DFT results

formula, space group, functional, result
As1 Ni1 O2, "R-3m, no. 166", r²SCAN+U, mean atoms-in-molecules (AIM) basin volume for Ni 8.2 Å³; mean atoms-in-molecules (AIM) basin volume for As 15.7 Å³; mean atoms-in-molecules (AIM) basin volume for O 10.9 Å³
Al1 Mg16 Sr2, "R3m, no. 160", r²SCAN, mean atoms-in-molecules (AIM) basin volume for Sr 23.6 Å³; mean atoms-in-molecules (AIM) basin volume for Mg 17.2 Å³; mean atoms-in-molecules (AIM) basin volume for Al 45.1 Å³
Cd1 Cu2 Se4 Si1, "I-42m, no. 121", r²SCAN, mean atoms-in-molecules (AIM) basin volume for Cu 15.3 Å³; mean atoms-in-molecules (AIM) basin volume for Cd 21.3 Å³; mean atoms-in-molecules (AIM) basin volume for Si 9.4 Å³; mean atoms-in-molecules (AIM) basin volume for Se 29.4 Å³
Ca3 Rh1 Zn3, "C2/m, no. 12", r²SCAN, mean atoms-in-molecules (AIM) basin volume for Ca 16.0 Å³; mean atoms-in-molecules (AIM) basin volume for Rh 28.9 Å³; mean atoms-in-molecules (AIM) basin volume for Zn 29.0 Å³
Ca1 Ga2 Mg4, "Cmmm, no. 65", r²SCAN, mean atoms-in-molecules (AIM) basin volume for Ca 16.0 Å³; mean atoms-in-molecules (AIM) basin volume for Mg 14.3 Å³; mean atoms-in-molecules (AIM) basin volume for Ga 42.8 Å³
C2 O6 Pt1 Yb1, "P-1, no. 2", r²SCAN, mean atoms-in-molecules (AIM) basin volume for Yb 14.1 Å³; mean atoms-in-molecules (AIM) basin volume for Pt 23.1 Å³; mean atoms-in-molecules (AIM) basin volume for C 3.1 Å³; mean atoms-in-molecules (AIM) basin volume for O 13.4 Å³
K4CuNi3F12, I4/mmm, r²SCAN+U, mean atoms-in-molecules (AIM) basin volume for K 17.2 Å³; mean atoms-in-molecules (AIM) basin volume for Cu 8.5 Å³; mean atoms-in-molecules (AIM) basin volume for Ni 8.5 Å³; mean atoms-in-molecules (AIM) basin volume for F 13.0 Å³
SrVTeO6, P-31c, r²SCAN, mean atoms-in-molecules (AIM) basin volume for Sr 17.8 Å³; mean atoms-in-molecules (AIM) basin volume for V 6.9 Å³; mean atoms-in-molecules (AIM) basin volume for Te 8.7 Å³; mean atoms-in-molecules (AIM) basin volume for O 15.0 Å³
Ca2 Fe1 Mg1 O12 Si4, "C2, no. 5", r²SCAN+U, mean atoms-in-molecules (AIM) basin volume for Ca 11.7 Å³; mean atoms-in-molecules (AIM) basin volume for Mg 4.6 Å³; mean atoms-in-molecules (AIM) basin volume for Fe 9.2 Å³; mean atoms-in-molecules (AIM) basin volume for Si 2.8 Å³; mean atoms-in-molecules (AIM) basin volume for O 14.6 Å³
Ga2 Ti8 V1, "Immm, no. 71", r²SCAN, mean atoms-in-molecules (AIM) basin volume for Ti 14.2 Å³; mean atoms-in-molecules (AIM) basin volume for V 20.3 Å³; mean atoms-in-molecules (AIM) basin volume for Ga 24.2 Å³
BiZrSbO6, P-31c, r²SCAN, mean atoms-in-molecules (AIM) basin volume for Bi 18.3 Å³; mean atoms-in-molecules (AIM) basin volume for Zr 10.2 Å³; mean atoms-in-molecules (AIM) basin volume for Sb 9.0 Å³; mean atoms-in-molecules (AIM) basin volume for O 14.7 Å³
Ge3 Sb1 Sc8 Te4, "R-3m, no. 166", r²SCAN, mean atoms-in-molecules (AIM) basin volume for Sc 12.1 Å³; mean atoms-in-molecules (AIM) basin volume for Ge 32.8 Å³; mean atoms-in-molecules (AIM) basin volume for Sb 36.8 Å³; mean atoms-in-molecules (AIM) basin volume for Te 37.8 Å³